Calculated properties

the cadmium mercury zinc telluride Cd<sub>3</sub>HgZnTe<sub>5</sub> (Cm) was studied in r2SCAN, where its effective mass of electrons equals 0.08 m₀.
A (110) slab of fcc Ca (5.8 Å film) was studied in PBEsol, where its average nearest-neighbor distance equals 3.730 Å, its extent of the slab's atomic coordinates along the surface normal equals 3.687 Å and its min. internuclear distance equals 3.687 Å.
A nanosheet of F<sub>2</sub>H<sub>4</sub>N<sub>2</sub>Sn (C2/m) (1 layer) was studied in rev-vdW-DF2, where its E<sub>vac</sub> − E<sub>CBM</sub> equals 2.8 eV.
Y substituting for Ba in ThCr2Si2-type BaPd2As2 (I4/mmm) (1 in 5) was studied in PBEsol, where its lattice parameter along the a axis equals 4.441 Å, its unit-cell edge length c equals 10.22 Å, its ⟨d⟩ from the doped site to its 18 NNs equals 3.378 Å and its lattice volume change on a per-atom basis equals -2.596 %.
Within r2SCAN, a (110) slab of indium gallium phosphide InGa<sub>2</sub>P<sub>3</sub> (Cmc2<sub>1</sub>) (11.6 Å film) is found to have a surface energy per unit area of 0.7 J/m².
Within r2SCAN, the neutral V<sub>Al</sub> defect (site 1 of 4) in Ta<sub>3</sub>Al<sub>5</sub> intermetallic (Pmmm) (32-atom cell, Ta-rich) is found to have an energy of formation of 2.1 eV.
GaSbSe<sub>2</sub>Te (R3m) was studied in PBE+D3(BJ), where its enthalpy of formation equals -0.3 eV/atom.
Within LDA, a (101) slab of ThCr2Si2-type As<sub>2</sub>BaRh<sub>2</sub> (11.5 Å film) is found to have an average DOS within approximately ±0.2 eV of the Fermi level of 0.542 states/eV per atom.
Within PBE+D3, As substituting for P (3-fold site) in Al5BN4P2 (P3m1) (1 in 8) is found to have an average DOS within approximately ±0.4 eV of the Fermi level of 0.105 states/eV per atom.
Within vdW-DF-cx, the Na<sub>Hf</sub> defect in CHfNZr (R3m) (1 in 7) is found to have an average DOS within approximately ±0.4 eV of the Fermi level of 0.189 states/eV per atom.
Within HSE06+D3(BJ), S<sub>3</sub>Sb<sub>4</sub>Te<sub>3</sub> (C2/m) is found to have a computed energy gap of 0.6 eV.
Within LDA, orthorhombic PW is found to have an average DOS within approximately ±0.2 eV of the Fermi level of 0.398 states/eV per atom.
the indium gallium aluminum arsenide In<sub>2</sub>GaAl<sub>3</sub>As<sub>6</sub> (Cm) was studied in PET-OMat-S (machine-learned potential), where its cell volume per atom equals 25 A^3/atom.
Ti8C2SeS (C222) was studied in PBEsol, where its average DOS within approximately ±0.4 eV of the Fermi level equals 0.775 states/eV per atom and its excess enthalpy over a mechanical mixture of I-4m2 Ti<sub>4</sub>CS and I-4m2 Ti<sub>4</sub>CSe equals -2.026 meV/atom.
Within LDA, NaLiTaNbO6 (R3) (remark: doubtful: it includes the strain energy of another functional's geometry) is found to have an excess enthalpy over a mechanical mixture of R3 NaLiNb<sub>2</sub>O<sub>6</sub> and R3 NaLiTa<sub>2</sub>O<sub>6</sub> of 0.814 meV/atom.
Within PBEsol+D3(BJ), the Cs<sub>Ba</sub> defect (site 2 of 3) in barium silicide Ba<sub>3</sub>Si<sub>4</sub> (P4<sub>2</sub>/mnm) (1 in 12) (remark: doubtful: it includes the strain energy of another functional's geometry) is found to have a ΔE<sub>sub</sub> of 2.0 eV.
A (11-20) slab of As<sub>2</sub>Ga<sub>5</sub>P<sub>2</sub>Sb (R3m) (4.1 Å film) was studied in PBE, where its surface energy per unit area equals 0.4 J/m².
The (10-10) surface of WN (P63/mmc) (7.3 Å film) was studied in PBEsol, where its average nearest-neighbor distance equals 2.113 Å, its extent of the slab's atomic coordinates along the surface normal equals 6.207 Å and its min. internuclear distance equals 2.098 Å.
ClF<sub>3</sub>Sr<sub>2</sub> (R3m) was studied in PET-MAD-S 1.6 (machine-learned potential), where its enthalpy of formation equals -3.9 eV/atom.
Within PBE, a (001) slab of S-phase Al<sub>2</sub>CuMg (14.2 Å film) is found to have a surface energy per unit area of 1.4 J/m².
A (001) slab of orthorhombic PtSi (11.8 Å film) was studied in LDA, where its average DOS within approximately ±0.2 eV of the Fermi level equals 0.326 states/eV per atom.
A (11-20) slab of wurtzite MgO (P6<sub>3</sub>mc) (9.9 Å film) was studied in r2SCAN, where its E<sub>vac</sub> − E<sub>CBM</sub> equals 2.2 eV. When MgO (rocksalt, Fm-3m) is measured, the electron affinity is 0.85 eV (300 K).
Within LDA, a (0001) slab of rhombohedral Sb (11.0 Å film) (remark: doubtful: the k-mesh, or the interpolation on it, may be too coarse) is found to have a work function of 4.6 eV. Experiment gives Sb (rhombohedral, R-3m) a work function of 4.6 eV.
The neutral V<sub>B</sub> defect (site 2 of 2) in Al<sub>2</sub>B<sub>3</sub>N<sub>5</sub> (C2) (30-atom cell, from the pure elements) was studied in PBEsol, where its energy of formation equals 7.6 eV.
A (100) slab of Pb<sub>2</sub>SSe (P4/nmm) (8.5 Å film) was studied in LAK, where its surface energy per unit area equals 0.2 J/m².
Within PET-OMat-S (machine-learned potential), the Al<sub>Sc</sub> defect in lutetium scandium fluoride LuSc<sub>2</sub>F<sub>9</sub> (Cmmm) (1 in 4) is found to have a ΔE<sub>sub</sub> of 2.1 eV.
Within PBE, the As<sub>Se</sub> defect (site 2 of 2) in Cd<sub>3</sub>S<sub>2</sub>Se (P3m1) (25% As) (remark: doubtful) is found to have a net spin magnetization integrated over the cell of 0.211 Bohr magnetons and a largest local spin magnetic moment μ<sub>spin</sub> of 0.192 Bohr magnetons.
AuIn<sub>2</sub>Sn<sub>2</sub> intermetallic (Aea2) was studied in revTPSS, where its average DOS within approximately ±0.4 eV of the Fermi level equals 0.401 states/eV per atom.
The neutral V<sub>N</sub> defect in gallium aluminum nitride GaAl<sub>3</sub>N<sub>4</sub> (P-43m) (32-atom cell) was studied in PBEsol, where its average displacement of first-nearest-neighbor atoms away from the defect site equals -0.027 Å and its maximum change in position of a host atom equals 0.060 Å.
InAlS3 (Cm) was studied in PET-OMat-S+D3(BJ) (machine-learned potential), where its cell volume per atom equals 21 A^3/atom.
Within vdW-DF-C09, the rubidium barium iodide RbBaI<sub>3</sub> (Pnma) (remark: doubtful: the result may have an error that comes from the set-up or the analysis) is found to have an effective mass of electrons of 0.50 m₀.
Within PBEsol, a neutral P-on-In antisite in zinc-blende InP (F-43m) (32-atom cell, In-rich) is found to have an energy of formation of 2.7 eV.